Calculated properties

According to DFT-PBEsol, BaMgZnSe3 in Cmcm has a static dielectric constant of 15.0.
At the DFT-PBEsol level, BaSr2CaSe3S in Pm, monoclinic shows a static dielectric constant of 14.1.
At the DFT-PBEsol level, RbCuSe in I4/mmm, tetragonal (remark: doubtful) shows a static dielectric constant of 6.6.
According to DFT-PBEsol, Al4PAs3 in Pmm2, orthorhombic (remark: doubtful) has a static dielectric constant of 11.3.
According to r2SCAN+D3(BJ), Rb2SrOsO6 in Fm-3m, cubic has a static dielectric constant of 13.3.
At the DFT-PBEsol level, InGaSc2N4 in R3m, rhombohedral shows a static dielectric constant of 12.8.
At the DFT-r2SCAN level, Na2TlPS4 in I-42m, tetragonal shows a static dielectric constant of 17.9.
According to DFT-PBEsol, MgZnGeSeS3 in P1, triclinic has a static dielectric constant of 9.2.
According to r2SCAN+D4, Cs2AgAs in Cmcm, orthorhombic has a static dielectric constant of 11.3.
According to DFT-PBEsol, CaAgPO4 in I-4, tetragonal has a static dielectric constant of 7.0.
As measured, unstrained Ta2O5 (amorphous) has a static permittivity of 25. According to DFT-PBEsol, tantalum pentoxide in Cmmm, orthorhombic (+4.5% shear strain between [001] and [100]) (remark: doubtful) has a static dielectric constant of 149.0.
At the DFT-PBEsol level, tin sesquioxide in P21/c, monoclinic (-2.25% biaxial strain in the (001) plane, other dimensions held) shows a static dielectric constant of 22.0.
According to DFT-r2SCAN, zinc aluminum selenide in P-42m, tetragonal has a static dielectric constant of 8.5.
According to GAM, SrInO6I in P312, trigonal has a static dielectric constant of 9.2.
According to r2SCAN+D3(BJ), Cs6OTe2 in P-3m1, trigonal has a static dielectric constant of 10.0.
According to r2SCAN+D3(BJ)-ATM, Ca2ThS4 in Cmmm (-3% uniaxial strain along [001]) has a static dielectric constant of 10.7.
At the DFT-PBEsol level, In5GaAl2O12 in P1, triclinic (+2% biaxial strain in the (100) plane) shows a static dielectric constant of 13.0.
At the DFT-r2SCAN level, Ba2CaMgZn2Se6 in C2/m shows a static dielectric constant of 13.0.
At the DFT-r2SCAN level, CdMgS2 in Pmn21, orthorhombic (-2.4% uniaxial strain along [001]) shows a static dielectric constant of 7.5.
According to r2SCAN+D3(BJ), Cu2MgSiO4 in C2/m, monoclinic has a static dielectric constant of 9.3.
At the r2SCAN+D3(BJ) level, Mg4SO3 in Amm2, orthorhombic shows a static dielectric constant of 6.5.
According to DFT-PBEsol, ScSbS3 in R3c has a static dielectric constant of 46.2.
At the DFT-PBEsol level, Ba2GeSe4 in Ama2, orthorhombic (-1.6% biaxial strain in the (001) plane) shows a static dielectric constant of 12.0.
At the DFT-r2SCAN level, MgCd5S6 in Cm (-3.6% biaxial strain in the (010) plane, other dimensions held) shows a static dielectric constant of 7.8.